Simulation summary

Task: estimate the r2SCAN+rVV10 result for K5AsS4Br2 (space group Amm2).
Answer: nearest neighbours (As–S) 2.17 Å, nearest neighbours (K–S) 3.07 Å and nearest neighbours (K–Br) 3.20 Å